Calculated properties

* V6RhSi (Pm-3): r2SCAN meta-GGA DOS at EF 1.14 per eV per atom
* Ca3Mg2Sn4 (C2/m), recoil-free γ-ray resonance absorption by tin-119: r2SCAN meta-GGA average isomer shift relative to CaSnO3 or SnO2 1.98 mm/s
* AgBiNpS4 (Imma): r2SCAN+rVV10 convex hull distance ΔE_hull 20 meV/atom, atomization energy per atom 4.24 eV per atom, D_calc 6.29 g cm⁻³, SOC-corrected formation energy -0.908 eV per atom
* Na3Li2PuO6 (C2/m): r2SCAN meta-GGA shortest Pu–O distance 1.99 Å, shortest Li–O distance 2.18 Å, shortest Na–O distance 2.32 Å
* Pd2ZrTe4 (Cmcm): r2SCAN meta-GGA reflectivity for light of wavelength 450 nm 48 %, reflectivity for light of wavelength 550 nm 56 %, reflectivity for light of wavelength 633 nm 58 %, reflectivity for light of wavelength 650 nm 59 %
* TmSnGe (Cmcm): r2SCAN meta-GGA Tm 5d PDOS at EF (states/eV/Tm atom) 0.48, Sn 5s PDOS at EF (states/eV/Sn atom) 0.036, Sn 5p PDOS at EF (states/eV/Sn atom) 0.36, Ge 4s PDOS at EF (states/eV/Ge atom) 0.028, Ge 4p PDOS at EF (states/eV/Ge atom) 0.22
* Rb3Ce2PuS6 (C2/m): r2SCAN+rVV10 opposite-spin valence band edge below the VBM 2.13 eV, opposite-spin conduction band edge above the CBM 0.62 eV
* CuIn5Se4S4 (P-42m): HSE06 hybrid DFT calculated minimum direct energy gap 1.36 eV, bandgap calculated with spin–orbit coupling (SOC) 1.36 eV; vs experiment: CuIn5Se4S4 (phase not stated): band gap = 1.3 eV (film, spray pyrolysis)
* Y5Pd4In (P4/mmm): r2SCAN meta-GGA interband part of Im ε(ω) at a photon energy of 3 eV 7.2, interband part of Im ε(ω) at a photon energy of 5 eV 9.6
* LaPd2Ga (R-3m): r2SCAN meta-GGA ΔHf -0.9 eV per atom
* Mg2ZrO4 (C2/m): HSE06 hybrid DFT calculated minimum direct energy gap 5.56 eV, bandgap calculated with spin–orbit coupling (SOC) 5.56 eV
* Mo2RhIr5 (Amm2): r2SCAN meta-GGA λ_dip (reflectance) 740 nm, minimum reflectance of the dip 60 %
* Zr6NbRh5 (Immm): r2SCAN meta-GGA DOS at EF 0.74 per eV per atom
* Rh3Ir4 (I4/mmm): r2SCAN meta-GGA unscreened Drude plasma frequency ħω_p 8.77 eV, unscreened plasma energy (minimum over polarisation directions) 7.84 eV, Q_LSP (−ε′/ε″) at 633 nm 0.79, fraction of incident sunlight absorbed by an opaque specimen 18 %, luminous transmittance of a 10 nm thick film 9 %, width of the photon-energy range with hyperbolic dispersion 0.00 eV
* Na3Nd2HoSe6 (C2/m): r2SCAN+rVV10 volume per atom 26 A^3/atom
* Tl3VBr7 (C2): r2SCAN+U+rVV10 Drude plasma frequency 0.54 eV, root-mean-square Fermi velocity 1.85 ×10⁵ m/s, electrical resistivity times electron MFP 336 ×10⁻¹⁶ Ω m², plasma frequency along the direction where it is lowest 0.32 eV, plasma frequency along the direction where it is highest 0.71 eV, ρ0λ along the best axis 207 ×10⁻¹⁶ Ω m²